Formula & Symmetry & Method & Remark & Enthalpy of formation [eV per atom] \\
\hline
Ni$_4$In$_5$ & I4/mmm & PBEsol & - & 0.2 \\
Zr$_2$PtNi & Amm2 & GAM & doubtful: it relaxed to a cell whose proportions differ from the given one's by over 8% & -0.5 \\
SnGe3C6 & R3m & vdW-DF3-opt2 & doubtful: it includes the strain energy of another functional's geometry & 1.0 \\
TiTa$_3$SSe$_7$ & Pm & OFR2 & doubtful: it includes the strain energy of another functional's geometry & -1.0 \\